First-principles data

formula, space group, functional, remark, excess enthalpy over a mechanical mixture of P-31m Mg2VI6 and P-31m Ca2VI6 [meV/atom]
CaMgVI6, P312, LDA, doubtful: it includes the strain energy of another functional's geometry, 2.498